Computed values

* Sr2PtAu3Ga4 (space group P-4m2): r2SCAN electrons per atom (filled shells, Ga 4p) 2.4, band centre from the Fermi level (filled shells, Ga 4p) -3.10 eV
* Mn2WGe (space group I4/mmm): r2SCAN electrons per atom (filled shells, Ge 4p) 3.2, band centre from the Fermi level (filled shells, Ge 4p) -4.67 eV